{"formula": "KIBr2", "sg": "R-3m", "xc": "AM05", "hole mass (harmonic mean over directions) [m_e]": 1.266, "shear modulus (Hill average) [GPa]": 3.06, "Young's modulus (Hill average) [GPa]": 8.43, "elastic constant C11 [GPa]": 19.79, "elastic constant C12 [GPa]": 14.51}
{"formula": "SrSnTe2", "sg": "Cm", "xc": "vdW-DF", "hole mass (harmonic mean over directions) [m_e]": 0.250}